r2SCAN predicts that a Ga_Cd center in Cd1 Hg3 Te4 in P-43m (substitution level 1/4) (remark: doubtful) has a substitutional energy of 0.6 eV. r2SCAN+rVV10 gives Hf2 N3 Nb1 (001) in Cmcm (t_film = 6.7 Å) (remark: doubtful: it includes the strain energy of another functional's geometry) a surface energy per unit area of 1.9 J/m2. PBEsol gives a F_O center in cuprite (red copper oxide) (substitution level 1/8) a substitutional energy of 1.4 eV. r2SCAN gives Al1 Ga2 N2 P1 in Cm a theoretical Eg of 0.0 eV. r2SCAN gives the (110) surface of stishovite (SiO2) in P42/mnm (9.0 Å film) an electron affinity (EA) of 3.6 eV. Experiment gives SiO2 (amorphous) an electron affinity of 0.9 eV (298 K). PBE+D3 gives a P_Si center (site 3 of 4) in 8H-carborundum in P6_3mc (12.5% P doping) (remark: doubtful) a theoretical widest band gap in the vicinity of the Fermi level of 0.536 eV. When undoped SiC (8H, P63mc) is measured, the band gap is 2.86 eV (indirect, exciton gap). RPBE predicts that a Sb_Ge center in Ge1 Si5 in P-1 (substitution level 1/4) (remark: doubtful: it includes the strain energy of another functional's geometry) has a substitutional energy of 0.9 eV. HSE06@PBE gives C substituting for N (site 3 of 4) in Y6InAlN8 in C2/m (6.25% C) a theoretical energy separation between the highest filled and lowest empty states of 0.728 eV, a total spin magnetic moment of the cell of 1 Bohr magnetons and a maximum local spin moment of 0.153 Bohr magnetons.